{"compound": "trigonal Ba1 O6 Ti1 W1", "space_group": "P312", "method": "the learned potential PET-MAD, at its own relaxed structure and not DFT's", "MLIP equilibrium volume V0 [Å³/atom]": 14.81, "ΔEf (MLIP-only relaxation) [eV atom⁻¹]": -3.002, "MLIP hull distance at the MLIP-optimized geometry [meV/atom]": 39}